First-principles data

When zirconium-site cobalt (CoZr) in monoclinic zirconium dioxide (charge 0, spin 5/2, about C1 symmetry, nucleus: Zr with 7 O at 2.05 to 2.26 Å, 3.8 Å from the atom with the most spin) is calculated with r2SCAN on HSE06 geometries (remark: hardly checked against measurements for such a metal; the isotropic part is numerically unsure by about 3 MHz; the isotropic part lacks core polarization; in a test radical the isotropic part was over 25% off the all-electron value), the isotropic ⁹¹Zr hyperfine coupling a is -3.89 MHz.
We ran r2SCAN on HSE06 geometries on F on O's site next to F on O's site in HfZrO4 (Pc) (polar orthorhombic phase, Hf and Zr in alternate (001) planes, charge +1, spin 1/2, on the O site with 1 Hf and 2 Zr at a mean 2.11 Å and the O site with 2 Hf and 1 Zr at a mean 2.11 Å, about C1 symmetry, nucleus: Zr with 7 O at 2.03 to 2.30 Å, 3.47 Å from the atom with the most spin) (remark: hardly checked against measurements for such a metal; this charge is never the stable one; much of the isotropic part may be the PAW potential's error; the isotropic part is numerically unsure by about 3 MHz; the orbital term is left out, and may be large; the isotropic part lacks core polarization; in a test radical the isotropic part was over 25% off the all-electron value) and found that its isotropic ⁹¹Zr hyperfine coupling a is -4.94 MHz.